Crystal & Symmetry & Functional & Volume-normalized absorption cross section of a small nanosphere in water (400–700 nm) [μm²/μm³] & Volume-normalized absorption cross section of a small nanosphere in water (700–1350 nm) [μm²/μm³] \\
\hline
tetragonal ordered Au2Ga0.5Al0.5 & No. 123 & r2SCAN & 15 & 3.3 \\
orthorhombic NaCdIn2 & No. 63 & r2SCAN & 11 & 4.2 \\
rhombohedral Mg4Rh2PdAg & No. 166 & r2SCAN & 24 & 5.6 \\
PdGa6Al & C2/m & r2SCAN & 8.1 & 3.0 \\
Ag3Se2 & C2/m & r2SCAN & 15 & 14 \\
CrPdP & P-62m & r2SCAN & 14 & 4.2 \\
orthorhombic Y3RhPt2GaSn2 & No. 38 & r2SCAN & 11 & 5.9 \\
TiNb2Ge2 & P4/mbm & r2SCAN & 13 & 4.4 \\
cubic Hf2TcIr & No. 225 & r2SCAN & 9.3 & 3.9 \\
tetragonal Ca2Pd5Sb2 & No. 123 & r2SCAN & 24 & 7.6 \\
monoclinic Au3Zn8 & No. 12 & r2SCAN & 10 & 2.2 \\
orthorhombic ZrPdGa2 & No. 63 & r2SCAN & 13 & 4.4 \\